When cubic GeTe (Fm-3m) is calculated with PBE0 (remark: doubtful: the step to a band edge, which was taken from another method's bands, may not hold here), the theoretical smallest direct gap is 0.780 eV.

When B4 ZnO (+1% uniaxial strain along [11-20]) is calculated with GW (G₀W₀@LDA), the theoretical smallest direct gap is 2.378 eV. As measured, unstrained ZnO (wurtzite, P63mc) has a band gap of 3.37 eV (bulk).

We ran rSCAN on a free-standing 2D crystal of SnGeO4 (-0.8% uniaxial strain along a shortest lattice vector) and found that its theoretical smallest direct gap is 3.788 eV.

When Cs2HF (R-3m) is calculated with DFT (PBEsol), the theoretical smallest direct gap is 3.304 eV.

When Cd2ZnS2Se (P3m1) is calculated with GLLB-SC, the theoretical smallest direct gap is 1.492 eV.

When Hf5S6Se4 (P3m1) (+2% biaxial strain in the (0001) plane) is calculated with DFT (PBE), the theoretical smallest direct gap is 1.026 eV.

We ran DFT (PBE) on rutile NiF2 (-0.8% biaxial strain in the (001) plane) and found that its theoretical smallest direct gap is 1.413 eV. Experiment gives unstrained NiF2 (P42/mnm) a band gap of 9.0 eV.

When Li2TaNbO6 (R-3) (-1.5% biaxial strain in the (0001) plane) is calculated with HSE06@PBE, the theoretical smallest direct gap is 5.009 eV.

We ran GFN1-xTB (tight binding) on a free-standing 2D crystal of NbMo2ReS8 (+3% biaxial strain in its plane) (remark: doubtful: the gap is so narrow that the bands may be crossed or inverted) and found that its theoretical smallest direct gap is 0.502 eV.

When ZrSnSe4 (P-3m1) is calculated with hybrid DFT (HSE06), the theoretical smallest direct gap is 1.584 eV.

We ran DFT (r2SCAN) on Mo2S3Se (P3m1) (+3.6% uniaxial strain along [1-100]) and found that its theoretical smallest direct gap is 1.223 eV.

We ran DFT (r2SCAN) on Pb5SnS4Se2 (P1) (remark: doubtful: the k-mesh, or the interpolation on it, may be too coarse) and found that its theoretical smallest direct gap is 0.252 eV.

We ran r²SCAN+rVV10 on SeO2 (Pmc21) and found that its theoretical smallest direct gap is 4.084 eV.

When Au2S (Pn-3m) is calculated with GW (G₀W₀@PBE), the theoretical smallest direct gap is 2.909 eV.

We ran HSE06@PBE on wurtzite AlAs and found that its theoretical smallest direct gap is 2.404 eV. Measurements on AlAs (F-43m) find a smallest direct gap of 3.1 eV.

We ran GW (G₀W₀@PBEsol) on Y2GaAlO6 (P-6m2) and found that its theoretical smallest direct gap is 5.200 eV.